Calculations on an O atom (bonded to 3 In; 3.33 Å from the defect) at an O vacancy (charge 0; the missing O was bonded to 2 In and 2 Ga; nearest metals In at 1.9 Å, Ga at 2.1 Å, Ga at 2.2 Å, In at 2.4 Å and Zn at 2.9 Å) in a-In–Ga–Zn–O with cation ratio In:Ga:Zn = 2:1:2 with r²SCAN (remark: such values missed their lab check; a learned potential made the glass; it may ionize in a larger cell) yield a nuclear quadrupole coupling constant C_Q of ¹⁷O of 5.09 MHz and an asymmetry parameter η of the electric field gradient tensor of 0.08.
Calculations on a substitutional Pd impurity at the W site in WN (Pm-3m, cubic) with optB86b-vdW on r2SCAN geometries (remark: not checked against measurements) yield a dissolution energy of Pd with elemental bulk Pd and W as reference states of 3.30 eV.